Calculations on thermal ALD of ruthenium films on the Ru(101̄5) substrate by sequential exposures to [Ru(acac)3] and H₂O (doses: 10 Pa for 2 s then 100 Pa for 10 s, with 5 s purges, acac: acetylacetonate) with a mean-field microkinetic model on r2SCAN+rVV10//rev-vdW-DF2 (worse than guessing on published processes) (remark: this model missed its lab check; every site acts as a step edge in the model; the precursor already loosens a ligand as it lands; the model has no sink for the precursor's carbon, so any that stays limits growth; self-limited growth; not yet steady) yield a net Ru GPC at 200 °C of 0.73 atoms/nm².